Simulation summary

## Nb3WO8 [C2/m], -0.75% (001) biaxial strain
DFT (r2SCAN) results
longest O–neighbour distance in the first coordination sphere: 2.092 Å
strain component in the direction normal to (001): 0.900 %

## Ta2O5 [Pmm2]
DFT (LDA) results
longest O–neighbour distance in the first coordination sphere: 2.120 Å

## TiSi2O6 [C2], at 2.5 gigapascals
DFT-PBE results
longest O–neighbour distance in the first coordination sphere: 1.813 Å
volumetric strain: -9.314 %

## Mg3CdZn4O8 [Pm], at 12 gigapascals
DFT-PBE results
longest O–neighbour distance in the first coordination sphere: 2.208 Å
volumetric strain: -8.143 %

## SnGeSi2O8 [Imm2]
DFT-PBEsol results
longest O–neighbour distance in the first coordination sphere: 2.015 Å

## CuGaW2O8 [P2], -1.5% (001) biaxial strain
DFT-PBE results
longest O–neighbour distance in the first coordination sphere: 2.187 Å
strain component in the direction normal to (001): 1.232 %

## HfTiO2S2 [Cmmm]
DFT-PBEsol results
longest O–neighbour distance in the first coordination sphere: 2.115 Å

## ScGa3O6 [Cm], +3% (001) biaxial strain
DFT (r2SCAN) results
longest O–neighbour distance in the first coordination sphere: 2.057 Å
strain component in the direction normal to (001): -1.948 %

## GeSiO4 [Cc], -1% biaxial strain in the (100) plane
DFT (r2SCAN) results
longest O–neighbour distance in the first coordination sphere: 1.744 Å

## Ba4Ti2PtO10 [Cmce]
DFT-PBEsol results
longest O–neighbour distance in the first coordination sphere: 2.043 Å

## MgZnO2 [Cmmm], +0.8% biaxial strain in the (001) plane
DFT-PBE results
longest O–neighbour distance in the first coordination sphere: 2.036 Å
strain component in the direction normal to (001): -0.718 %

## BaCaTi2O6 [Pmm2], +1.5% uniaxial strain along [010]
DFT (r2SCAN) results
longest O–neighbour distance in the first coordination sphere: 2.047 Å
average lateral strain: -0.581 %

## MgCd3Zn4O8 [Pm], +0.75% [001] uniaxial strain
DFT-PBEsol results
longest O–neighbour distance in the first coordination sphere: 2.218 Å
average lateral strain: -0.288 %

## Rb2WO4 [C2/m], +1.5% (001) biaxial strain
DFT-PBEsol results
longest O–neighbour distance in the first coordination sphere: 1.785 Å
strain component in the direction normal to (001): -0.685 %

## TaVO5 [Pmn21], +0.8% biaxial strain in the (010) plane
DFT-PBE results
longest O–neighbour distance in the first coordination sphere: 2.137 Å
strain component in the direction normal to (010): -0.805 %

## Pb2TeSeO6 [Pm], -3% uniaxial strain along [010]
DFT-PBEsol results
remark: doubtful
longest O–neighbour distance in the first coordination sphere: 1.897 Å